r2SCAN predicts that CeMnSbO (P4/nmm) has a nearest neighbours (Ce–O) of 2.38 Å and a nearest neighbours (Mn–Sb) of 2.73 Å. r2SCAN+rVV10 gives RbAgHfTeSeS (P21/m) a states at the Fermi level of 0.056 per eV per atom. r2SCAN gives Zr5Mn4Zn (P4/mmm) a bulk modulus of 89 GPa. r2SCAN predicts that PrRu4B4 (I41/acd) has an interband ε2 (3 eV) of 17 and an interband ε2 (5 eV) of 8.8. r2SCAN predicts that Ta7In (Cmmm) has a mean Bader basin volume (Ta) of 18.0 Å³ and a mean Bader basin volume (In) of 21.1 Å³. r2SCAN predicts that Ca5YAg6 (Cmmm) has a formation energy of -0.3 eV per atom. r2SCAN gives Y5Si3 (P63/mcm) an elastic constant (C11) of 170 GPa, an elastic constant (C12) of 40.2 GPa, an elastic constant (C13) of 35.3 GPa, an elastic constant (C33) of 123 GPa and an elastic constant (C44) of 52.0 GPa. r2SCAN+rVV10 shifted to the HSE06 gap predicts that CdTeBr6 (C2/m) has a refractive index at long wavelengths of 2.48, an electronic permittivity of 6.16, a refractive index at 589 nm of 2.81, a birefringence at long wavelengths of 0.215, a birefringence at 589 nm of 0.390 and a Abbe number of 4.5. r2SCAN+rVV10 predicts that Tl5AgI6 (C2/m) has a formation energy of -0.6 eV per atom. r2SCAN+rVV10 predicts that the 119Sn Mössbauer spectrum of Sn3Te2Se (Immm) has a mean isomer shift against CaSnO3 or SnO2 of 3.53 mm/s. r2SCAN+rVV10 gives La6BiSe3S2 (C2/m) a quadrupole coupling size (S) of 1.14 MHz and a highest NQR line (S) of 0.571 MHz. r2SCAN predicts that Mg14FeBi (P-6m2) has a nearest neighbours (Mg–Fe) of 3.04 Å, a nearest neighbours (Mg–Mg) of 3.06 Å and a nearest neighbours (Mg–Bi) of 3.16 Å. r2SCAN predicts that Ta3Mn4Al (P4/mmm) has a plasma frequency of 3.55 eV, a rms Fermi velocity of 4.57 ×10⁵ m/s, a resistivity times mean free path of 19.3 ×10⁻¹⁶ Ω m², a lowest plasma frequency of 1.63 eV, a highest plasma frequency of 4.20 eV and a resistivity times mean free path along best axis of 14.2 ×10⁻¹⁶ Ω m². r2SCAN+U gives MnVO(PO4) (P-1) a bulk modulus of 90 GPa. r2SCAN predicts that LaZnAl (Pnma) has a resistivity times mean free path along worst axis of 46.0 ×10⁻¹⁶ Ω m². r2SCAN+U gives SrCo(SO4)2 (R-3) a mean spins with what they induce (Co) of 3 μB. r2SCAN gives ScCoRu (Imma) an electrons per atom (filled shells, Sc 3d) of 1.8, a band centre from the Fermi level (filled shells, Sc 3d) of -2.17 eV, an electrons per atom (filled shells, Co 3d) of 7.7, a band centre from the Fermi level (filled shells, Co 3d) of -2.47 eV, an electrons per atom (filled shells, Ru 4d) of 7.4 and a band centre from the Fermi level (filled shells, Ru 4d) of -2.88 eV. r2SCAN gives Mg2Ag5In5 (Pmmm) an absorption of a small sphere in water (400 to 700 nm) of 10 μm²/μm³ and an absorption of a small sphere in water (700 to 1350 nm) of 2.8 μm²/μm³. r2SCAN predicts that V4Ru5Zn (P4/mmm) has a mean Bader charge (V) of 1.15 e, a mean Bader charge (Ru) of -0.97 e and a mean Bader charge (Zn) of 0.25 e. r2SCAN+U predicts that Cu3Mo2O8(OH)2 (P-1) has a formation energy of -1.4 eV per atom. r2SCAN gives Sr2Cu2Au (C2/m) a plasma frequency of 3.42 eV, a rms Fermi velocity of 5.12 ×10⁵ m/s, a resistivity times mean free path of 23.6 ×10⁻¹⁶ Ω m², a lowest plasma frequency of 3.18 eV, a highest plasma frequency of 3.70 eV and a resistivity times mean free path along best axis of 21.0 ×10⁻¹⁶ Ω m². r2SCAN+rVV10 predicts that KAg3Br6 (Cmmm) has a field gradient Vzz (K) of -1.63 ×10²¹ V/m², a field gradient's asymmetry (K) of 0.32, a quadrupole coupling size (K) of 2.37 MHz and a highest NQR line (K) of 1.20 MHz. r2SCAN+rVV10 predicts that SrGaSb (Pnma) has a states at Fermi level with spin-orbit coupling of 0.06 per eV per atom. r2SCAN predicts that LaSc2Zr (P4/mmm) has a colour CIELAB (L*) of 83, a colour CIELAB (a*) of 1, a colour CIELAB (b*) of 3 and a colour CIELAB (C*) of 3.